Vacancy-assisted rhodium migration in ruthenium (P6_3/mmc, No. 194) (Ru-site substitutional–vacancy pair, vacancy also on the Ru site) was studied in r2SCAN meta-GGA, where its q_Bader(Rh) at the transition state equals -0.23 e, its local magnetic moment on Rh in the transition state equals 0 μ_B, its relaxation volume at the saddle point equals -1.2 Å³ and its shortest Rh-Ru interatomic distance at the saddle point equals 2.64 Å.